Calculated properties

According to r2SCAN meta-GGA, a random alloy of CoRhMnAl (Fm-3m, no. 225) has an E_form of -0.58 eV per atom.

At the r²SCAN+rVV10 level, the (011) surface of KU2Se6 (Immm, no. 71) (Se termination above U) shows a surface energy σ of 0.55 J/m².

At the DD-RSH-CAM level, oxygen-site nitrogen (N_O) in KNa2BO3 (Pmmn, no. 59) (Wyckoff position 4f (0.54, 0.25, 0.66)) shows a (+/0) thermodynamic transition level above the valence band edge of 0.85 eV, a donor ionization energy (+/0) of 6.73 eV, an acceptor ionization energy (0/-) of 5.48 eV and a (0/-) thermodynamic transition level below the conduction band edge of 2.09 eV.

At the HSE06 hybrid DFT level, hafnium-site magnesium next to oxygen-site fluorine (Mg_Hf–F_O) in ferroelectric orthorhombic hafnium oxide (remark: the host may rearrange around F_O–Mg_Hf(+2); a lower state of F_O–Mg_Hf(+2) may be missing; the host may rearrange around Mg_Hf(+1)) shows an E_bind for F_O^{•} + Mg_Hf^{•} ⇌ (F_O–Mg_Hf)^{••} (isolated defects minus complex) of 0.43 eV.

At the r²SCAN with HSE06 band edges level, W on U's site in UO3 (Pm-3m) (remark: The perfect crystal gains by a distortion that a defect or a carrier set off in another calculation, so it is probably unstable at 0 K, and these numbers are for the undistorted form) shows a (3+/2+) thermodynamic transition level above the valence band edge of 0.95 eV, a (3+/2+) thermodynamic transition level below the conduction band edge of 2.29 eV, a (2+/+) thermodynamic transition level above the valence band edge of 0.96 eV, a (2+/+) thermodynamic transition level below the conduction band edge of 2.28 eV, a (+/0) thermodynamic transition level above the valence band edge of 1.04 eV and a donor ionization energy (+/0) of 2.20 eV.

According to r2SCAN meta-GGA, the (10-11) surface of Ca3AuAl3Si2 (P-62m, no. 189) (Ca termination above Al) has a work function of 2.79 eV.

At the r²SCAN with HSE06 band edges level, oxygen-site carbon (C_O) in Tm3B5O12 (Pmna, no. 53) (Wyckoff position 4g (0.25, 0.34, 0.25)) (remark: further charges may be stable; 4f levels left out) shows a (4+/2+) thermodynamic transition level above the valence band edge of 1.74 eV, a (4+/2+) thermodynamic transition level below the conduction band edge of 5.43 eV, a (2+/+) thermodynamic transition level above the valence band edge of 2.06 eV, a (2+/+) thermodynamic transition level below the conduction band edge of 5.11 eV, a (+/0) thermodynamic transition level above the valence band edge of 2.64 eV and a donor ionization energy (+/0) of 4.53 eV.

According to r2SCAN meta-GGA, a random alloy of HfRh0.233Co0.767 (Pm-3m, no. 221) has an average nearest-neighbor distance d(Hf–Rh) of 2.79 Å and an average nearest-neighbor distance d(Hf–Co) of 2.76 Å.

At the r²SCAN+rVV10 level, the (100) surface of Sr2RhN (P4/mmm, no. 123) (a half layer of Sr termination above SrRhN) shows a mean in-plane tensile surface stress of 1.4 N/m.

At the r2SCAN meta-GGA level, a neutral cobalt vacancy (V_Co) in Hf3Co8Cu (R3m, no. 160) (Wyck. 9b, frac. coords. 0.17 0.83 0.9, Co-rich environment) shows an E_f (unrelaxed) of 1.78 eV and a variation of the total magnetic moment of -0.7 μ_B.

At the HSE06 hybrid DFT level, the (211) surface of Mg3BN3 (magnesium boron nitride) (P4/mmm, no. 123) (a half layer of Mg termination above Mg and N, from the bulk band edges) shows a VBM depth below vacuum of 3.69 eV.

According to HSE06 hybrid DFT, a random alloy of B0.923In0.077P (F-43m) has a calculated band gap including spin-orbit coupling of 1.78 eV and a calculated bandgap bowing coefficient b of 2.93 eV.

At the HSE06 hybrid DFT level, the (10-11) surface of Mg2CdO3 (P-3m1) (ending in half a plane of O over Mg, O and Mg, from the bulk band edges) shows a CBM depth below vacuum of 2.85 eV.

According to DD-RSH-CAM, selenium-site oxygen (O_Se) in rock-salt strontium selenide (Fm-3m, no. 225) (remark: further charges may be stable) has a (2+/0) thermodynamic transition level above the valence band edge of 0.61 eV and a (2+/0) thermodynamic transition level below the conduction band edge of 3.12 eV.

At the DD-RSH-CAM level, a chlorine interstitial defect (Cl_i) in anatase titanium dioxide (I41/amd, no. 141) shows a (3+/+) thermodynamic transition level above the valence band edge of 2.48 eV, a (3+/+) thermodynamic transition level below the conduction band edge of 2.17 eV, a (+/0) thermodynamic transition level above the valence band edge of 2.98 eV, a donor ionization energy (+/0) of 1.66 eV, an acceptor ionization energy (0/-) of 3.07 eV and a (0/-) thermodynamic transition level below the conduction band edge of 1.58 eV.

At the HSE06 hybrid DFT level, the (30-1) surface of Ag2B2SeS3 (C2, no. 5) (S termination above Ag2B2SeS, from the bulk band edges) shows a CBM depth below vacuum of 3.30 eV.

At the r2SCAN meta-GGA level, the (001) surface of Mg3Pd4In (I4/mmm, no. 139) (2 Pd termination above 2 Mg and, on the other side, MgIn termination above 2 Pd) shows a mean surface energy γ of 1.56 J/m² and a mean direction-averaged surface stress (tensile positive) of 1.5 N/m.

At the r2SCAN meta-GGA level, the (100) surface of GaAl3O6 (P-1, no. 2) (2 O termination above 2 Al) shows a position of filled surface states above the valence band edge of 1.40 eV, an energy of the lowest unoccupied surface state below the CBM of 0.18 eV and a mean in-plane tensile surface stress of -1.3 N/m.

At the r²SCAN+rVV10 level, a neutral sulfur vacancy (V_S) in Mo2SeS3 (P-6m2, no. 187) (Wyckoff position 2g (0, 0, 0.31), S-rich limit) shows an E_f (unrelaxed) of 3.38 eV and a variation of the total magnetic moment of 0.0 μ_B.

At the r²SCAN+rVV10 with HSE06 band edges level, Ga on Ag's site in chalcopyrite AgGaSe2 (I-42d) (in the growth that favours it most) (remark: further charges may be stable) shows a defect formation energy at mid-gap of 1.07 eV.

According to r²SCAN with HSE06 band edges, the oxygen self-interstitial (O_i) in PbTi3O7 (P21/m, no. 11) (remark: further charges may be stable) has a (0/2-) thermodynamic transition level above the valence band edge of 1.40 eV and a (0/2-) thermodynamic transition level below the conduction band edge of 1.92 eV.

According to r²SCAN+rVV10 with HSE06 band edges, sulfur-site fluorine (F_S) in Rb3Ac2BiS6 (C2/m, no. 12) (Wyckoff 8j, x = 0.23, y = 0.34, z = 0.71) has a (+/0) thermodynamic transition level above the valence band edge of 2.46 eV, a donor ionization energy (+/0) of 1.30 eV, an acceptor ionization energy (0/-) of 2.50 eV and a (0/-) thermodynamic transition level below the conduction band edge of 1.26 eV.

According to r2SCAN meta-GGA, the (100) surface of BaPtAuSn2 (P4/nmm) (ending in BaPtAuSn2 over BaPtAuSn2) has a work function of 3.74 eV.

According to r²SCAN with HSE06 band edges, barium-site potassium (K_Ba) in fresnoite (Ba2TiSi2O8) (remark: further charges may be stable) has a zero-phonon energy for electron capture at a centre of charge 0 of 4.41 eV, a Franck–Condon relaxation energy on electron trapping by the 0 charge state of 1.68 eV, an average phonon energy ⟨ħω⟩ for electron trapping at a defect of charge 0 of 66 meV, a lower bound to the Huang-Rhys S factor for electron capture at a centre in charge state 0 of 25.4, a configuration-coordinate crossing-point barrier for electron capture by the 0 charge state of 1.11 eV and a photoluminescence peak energy for radiative recombination of a conduction-band electron with the defect in charge state 0 of 2.73 eV.